Computed values

hafnium oxide (space group Pca2_1, #29), Mg_Hf-La_Hf pair, charge 0, spin 1/2, about C1 symmetry, nucleus: Hf with 7 O at 2.02 to 2.25 Å, 4.59 Å from the atom with the most spin by DD-PBE0 on HSE06 geometries (remark: the electron may be partly the host's own; the isotropic part lacks core polarization) → ¹⁷⁷Hf Fermi contact hyperfine interaction 4.86 MHz, dipolar ¹⁷⁷Hf hyperfine coupling constant T (A∥ = a_iso + 2T) 1.39 MHz